Computed values

* TiMo15 in Pm-3m: r2SCAN meta-GGA Hill-averaged shear modulus GH 124.2 GPa, E_Hill 322.1 GPa, C11 489.6 GPa, C12 151.8 GPa, C44 100.9 GPa, Hill-averaged Poisson ratio 0.297
* Fe2I5Br in Cm: r2SCAN meta-GGA net magnetic moment μ 1.25 μ_B/atom
* BaMgF4 in Cmcm, uniaxial strain ε = +3% along [010]: HSE06+BSE binding energy E_bind of the lowest momentum-direct exciton 1.477 eV, optical gap (lowest bright exciton) 7.758 eV, n_BSE(589 nm) 1.532; vs measured: unstrained BaMgF4 (Cmc21): refractive index = 1.45 (at 530 nm, least principal value)
* Sb2SeO6 in Ccce: DFT-LDA mh* (harmonic average over directions) 1.412 m0